crystal & symmetry & system & method & remark & highest phonon wavenumber at q = 0 (without LO–TO splitting) [cm⁻¹] \\
\hline
Cu2Ga2STe3 & C2, No. 5 & (001) biaxial strain, ε = -1% & GGA-PBEsol & without LO-TO splitting & 310 \\
CsICl2 & P63/mmc, No. 194 & - & GGA-PBEsol & without LO-TO splitting & 282 \\
half-Heusler MgPtSb & F-43m & - & HSE & without LO-TO splitting & 242 \\
TaNiP & P63/mmc, No. 194 & - & HSE & without LO-TO splitting & 484 \\
MgHgZn2S4 & P3m1 & - & GGA-PBEsol & without LO-TO splitting & 374 \\
NbTaSi2C4 & P3m1, No. 156 & -2.4% [11-20] uniaxial strain, lateral dimensions fixed & r²SCAN & without LO-TO splitting & 744 \\
Cu2In2SnSb & P-4m2, No. 115 & - & GGA-PBEsol & without LO-TO splitting & 162 \\
ordered HgSe0.5Te0.5 & P3m1, No. 156 & +2.25% [1-100] uniaxial strain & r²SCAN & without LO-TO splitting & 167 \\
K2SrI4 & C2/m & - & GGA-PBEsol & without LO-TO splitting & 136 \\
Ti2CAs & P63/mmc, No. 194 & - & SevenNet-0 (machine-learned potential) & without LO-TO splitting & 494 \\
In4B2As3Sb3 & P3m1 & - & GGA-PBEsol & doubtful: differences from other cells or methods may come from unequal k-meshes, smearings or other settings; without LO-TO splitting & 580 \\
Rh2CuIn3 & Cmmm, No. 65 & - & GGA-PBEsol & without LO-TO splitting & 201 \\
rocksaline MgMoN2 & - & sheared by +2.25% between the [0001] and [11-20] axes & r²SCAN & without LO-TO splitting & 795 \\
CuIn2SnBi & P3m1 & on the lattice of AuIn2SnBi & r²SCAN & without LO-TO splitting & 136 \\
NaBeBi & P63/mmc & - & GGA-PBEsol & without LO-TO splitting & 488 \\
ordered InSe0.75S0.25 & R3m, No. 160 & +1% [11-20] uniaxial strain & r2SCAN+D3(BJ) & without LO-TO splitting & 265 \\
Ca5Pd & P-62m, No. 189 & - & optB88-vdW & without LO-TO splitting & 207 \\
Ti6IrBi & Pm-3, No. 200 & +1.5% equibiaxial strain in (001), other strain components zero & HSE & without LO-TO splitting & 336 \\
Sn2Sc2Se5 & P-3m1 & - & DFT-LDA & without LO-TO splitting & 268 \\
Sr2CdAsSb & Cmc21, No. 36 & +1.5% equibiaxial strain in (010), other strain components zero & PET-OMat-S (machine-learned potential) & without LO-TO splitting & 151 \\
Ir4Tl4AlB & C2/m, No. 12 & - & r²SCAN & without LO-TO splitting & 649 \\
BaCuAs & P-6m2, No. 187 & constrained to the BaPdAs lattice & r²SCAN & without LO-TO splitting & 160 \\
BaSrHgAs2 & Cmc21 & - & GGA-PBEsol & without LO-TO splitting & 169 \\
TeAsBr & P3m1, No. 156 & - & HSE06+D3 & without LO-TO splitting & 244 \\